DFT results

Formula; Symmetry; System; Method; Remark; Result
TiAlMo12; P2/m; -; DFT-r2SCAN; -; "mass density 9.334 g/cm³; mean nearest-neighbour distance 2.670 angstrom; a 6.885 angstrom; lattice parameter b 4.440 angstrom; cell length c 7.692 angstrom; conventional unit-cell parameter β 111.9 °"
Pt₄B; R-3m, No. 166; (0001) slab, 21.0 Å film; r2SCAN+SOC; -; work function 5.5 eV
PtAu3; P-6m2; -; PET-MAD-S 1.6 (machine-learned potential); -; mean atomic volume 17 A^3/atom
U2AsN2; P-3m1; (11-20) surface, 7.6 Å film; DFT-PBEsol; -; calculated bandgap energy 0.0 eV
Sr₂CuO₃; Immm, No. 71; scandium substituting for copper (ScCu), 1 in 5; DFT-HSE06; doubtful: the average over energy may be far from the value at the Fermi level itself, and can even change the other way; density of states N(E) averaged over approximately EF ± 0.4 eV 0.112 states/eV per atom
Sr7H12Cl2; P-6; K substituting for Sr (3-fold site), 1 in 14; DFT-PBEsol; -; energy of substitution 3.5 eV
ZrSn₃O₈; I-42m, No. 121; -; HSE12; -; calculated bandgap energy 4.1 eV
In3P2Sb; Cmc21; (110) surface, 12.7 Å film; vdW-DF3-opt2; -; calculated direct gap Eg,dir 0.815 eV
La2MnIr3; R-3m; neutral Mn vacancy, 24-atom cell, from the pure elements; DFT-HSE06; doubtful: it includes the strain energy of another functional's geometry; E_f 1.9 eV
Ba₄HfSnRu₂O₁₂; R-3m, No. 166; -; DFT-PBEsol; -; net magnetization 0.2 μB per atom
Cd₃La₄Ge; P4/mmm, No. 123; -; DFT-PBEsol; -; density of states N(E) averaged over approximately EF ± 0.4 eV 0.983 states/eV per atom
Ag₂CuAsS₄; I-4, No. 82; gold substituting for silver (AuAg) (site 1 of 2), 1 in 8; DFT-HSE06; doubtful; calculated maximum gap around the Fermi energy 1.404 eV
PtS2; Pbca; sheet, 3 layers; DFT-HSE06; -; EA 3.6 eV
CuAgCdI₄; C2, No. 5; -; DFT-HSE06; -; "hole effective mass (harmonic mean over directions) 0.644 mₑ; mixing energy relative to Ag₂CdI₄ and Cu₂CdI₄ in the I-42m structure -0.042 meV per atom"
ordered NpAs₀.₅P₀.₅; P4/mmm, No. 123; -; DFT-HSE06; -; net magnetization 2.0 μB per atom
Ga6As5Sb; Pm; neutral Ga vacancy (site 6 of 6), 48-atom cell, from the pure elements; r2SCAN+D3(BJ)-ATM; doubtful; E_f 3.1 eV